Simulation summary

When substitutional Mo on the W site in amorphous W2C (mean over sites) is calculated with DFT-r2SCAN (remark: a learned potential made the glass), the Bader charge of Mo is 0.74 e, the volume of the Bader basin of Mo is 13.6 Å³, the m_Mo is 0.0 μB and the nearest-neighbour distance from Mo is 2.15 Å.
When gaseous WSF⁻ (triplet, anion of: fluorosulfidotungsten) is calculated with ωB97X-D3(BJ) (remark: a ground state's spin is unsure), the d(W–S) is 2.152 Å, the d(W–F) is 1.934 Å and the F-W-S bond angle is 180 °.
When SiH3F adsorbed on the (111) facet of NiSi2 with Si as the terminating layer is calculated with rev-vdW-DF2, the adsorption-induced change in zero-point energy is 0.02 eV, the adsorbate net charge from Bader charge analysis is -0.04 e, the ΔΦ upon adsorption (1 adsorbate per 1.15 nm²) is 0.37 eV and the top harmonic vibrational frequency of the adsorbed species is 2164 cm⁻¹.
We ran HSE06 ΔSCF on r²SCAN geometries on an In atom (neighbours O at 2.08, 2.10, 2.14, 2.16 and 2.25 Å; nearest metal In at 3.16 Å; 2.79 Å from the defect) at interstitial H (charge +1; as a hydroxyl; nearest metals Zn at 2.4 Å, In at 2.8 Å, Zn at 2.8 Å, Zn at 2.8 Å and In at 2.9 Å) in non-crystalline In-Zn oxide of metal composition In:Zn = 1:5 (remark: not checked against measurements; a learned potential made the glass; includes a lasting rearrangement of the glass; without the cell's charged background, about 0.2 eV higher per unit of positive charge) and found that its In 3d binding energy relative to the average for indium in the defect-free film is -0.02 eV.
When the reaction O-H* + RuCpEt(CO)2 → O-RuEt(CO)2* + CpH (RuCpEt(CO)2 = dicarbonyl(cyclopentadienyl)(ethyl)ruthenium) at a full inhibitor layer of bis(dimethylamino)dimethylsilane (bound by SiMe2(NMe2)2 + H* → SiC4H12N* + C2H7N; 0.7 per nm²) on methylated a-SiO2 slab modeling SiOCH, bearing 2.8 Si-CH3 groups and 1.4 OH groups per nm² (1.45 nm² cell) is calculated with r²SCAN+rVV10 (remark: not checked against measurements; one patch of a glass that a learned potential made; the slab may have a lower form), the apparent activation energy relative to the separated reactants is 1.14 eV, the ΔE‡ (from the adsorbed state) is 1.80 eV, the ΔE_TS, inhibited minus uninhibited surface, each at its best site is 0.62 eV, the adsorbed-product state energy with respect to the isolated reactants is 0.86 eV and the E(separated products) − E(separated reactants) is 1.81 eV.
We ran DFT-PBEsol on the close-packed B-type step (triangular microfacet) on the (111) surface of Al (No. 225) (unreconstructed, one layer high) (remark: not checked against measurements; not resolved from the numerical error) and found that its A in the step energy per length β(w) = β_0 + A/w² (w = terrace width) is -168 meV Å.
We ran HSE06 ΔSCF on an O atom (bonded to 1 Al at 1.70 Å and 1 Hf at 1.90 Å with an angle of 148°; 5.2 Å from the defect's centre; 0.6 Å into the amorphous Al2O3 from the interface) at interstitial H (charge -1; 0.1 Å into the amorphous HfO2 from the interface) in a stack of a-HfO2/a-Al2O3 stack (remark: atoms' shifts narrowly missed their lab check; one small model of the interface; includes a wider rearrangement of the stack; the band offset between the layers probably has the wrong sign) and found that its E_B − ⟨E_B⟩ for O 1s (average taken inside the amorphous HfO2 without the defect) is 0.02 eV.
When a 5-layer stack of BN in Ab Bc Ca Ac Ba stacking (sites lettered from the bottom, anions in capitals) is calculated with r²SCAN+rVV10 (remark: not checked against measurements), the calculated E_g is 4.59 eV.